Crystal & System & Method & Remark & Result \\
\hline
gas-phase reaction Ir(thd)(C2H4)2 + H2 → IrH(C2H4)2 + Hthd & thd: 2,2,6,6-tetramethyl-3,5-heptanedionato & PBE0-D3(BJ) & not checked against measurements; the saddle lies below the separated products; oxidative addition wasn't searched & one-step barrier height in enthalpy at 298 K with respect to the free reactants 110.3 kJ mol⁻¹; entropy of activation at 298 K and 1 bar (elementary step, from separated reactants) -97 J/(mol K) \\
amorphous SiO2 surface bearing 4.1 OH groups per nm² & 2,2,6,6-tetramethyl-3,5-heptanedione (enol) adsorbed, lateral cell area: 1.45 nm² & transition-state theory on HSE06-D3(BJ)//r2SCAN+rVV10 & not checked against measurements; one patch of a glass that a learned potential made; the slab has a lower form & Arrhenius desorption activation energy of the intact molecule at 250 °C 1.22 eV; log10 k_des (k_des in s⁻¹) for desorption of the intact molecule at 150 °C 3.9; log10 k_des (k_des in s⁻¹) for desorption of the intact molecule at 250 °C 6.7; log10 k_des (k_des in s⁻¹) for desorption of the intact molecule at 350 °C 8.6; log10 k_des (k_des in s⁻¹) for desorption of the intact molecule at 450 °C 9.9 \\
O vacancy with 2 added H atoms near the amorphous Al2O3/amorphous InGaZnO4 interface & within non-crystalline InGaZnO4, 2.4 Å from interface no. 1 & DFT-HSE06 & one site in one model; the glass itself may hold the carrier; the passivant doesn't stay bonded at the defect; a nearby site is lower; a lower state of another sort isn't counted; includes a wider rearrangement of the stack; this method missed its lab check & E_t − E_v (+4/+2), a-InGaZnO4 2.29 eV \\
cyclo[CH(SiI2)CHCHCHCH]* dissociation to (Cp)* and SiI2* over Si-terminated C49 TiSi2(021) (indexed with a < c < b) & - & RPBE//rev-vdW-DF2 & not checked against measurements; an adsorbate has partly split & reaction energy for separately adsorbed reactants and products -0.39 eV \\
C-doped tetragonal ZrO2 (P42/nmc) with 6.25% of the cation sites substituted & fully relaxed, single Zr30C2O64 SQS & r2SCAN+rVV10 & the tetragonal cell is distorted, and is tetragonal only on average & average Bader charge of C 2.35 e; average Bader charge of Zr 2.69 e; average Bader charge of O -1.34 e \\
FeH(CO) → Fe(CO) + H (gas phase) & - & ωB97M-V//ωB97X-D3(BJ) & not checked against measurements; a ground state's spin is unsure & D_0 3.28 eV \\
gaseous SiCl(NCO) & name: chloro(isocyanato)silicon & ωB97X-D3(BJ) & - & Hirshfeld charge of the silicon atom 0.33 e; Hirshfeld charge of the chlorine atom -0.14 e; Hirshfeld charge on the isocyanato ligand -0.19 e \\
amorphous In-Ga-Zn-O (In:Ga:Zn = 4:2:3) & O atom (bonded to 1 In, 1 Ga and 2 Zn; 3.80 Å from the defect) at interstitial H (charge +1; as a hydroxyl; nearest metals Ga at 2.5 Å, In at 2.5 Å, In at 2.6 Å, Ga at 2.7 Å and In at 2.8 Å) & LAK on r2SCAN geometries & such values missed their lab check; a learned potential made the glass & oxygen-17 quadrupolar coupling C_Q -2.40 MHz \\
SiGe:Al (F-43m, N_Al = 3.7×10²⁰ cm⁻³, 1.56% of Ge sites) & ordered alloy supercell, periodic charge-neutral doping, pristine r2SCAN lattice constants, SOC not included & DFT-r2SCAN & not checked against measurements & ε_v − ε_F for the undoped host with a jellium background at matched hole concentration 0.190 eV \\
gaseous IrCl3 & name: iridium trichloride & ωB97M-V//ωB97X-D3(BJ) & - & ground-state multiplicity 3 \\
gas-phase reaction AsH2 → AsH + H & - & CCSD(T)//PBE0-D3(BJ) & - & ΔH_diss(298 K) of the bond 287.8 kJ mol⁻¹ \\
gaseous Zn(NHtBu) & name: (tert-butylamido)zinc & PBE0-D3(BJ)//ωB97X-D3(BJ) & not checked against measurements; the ion is at best metastable & first adiabatic ionization energy 7.32 eV \\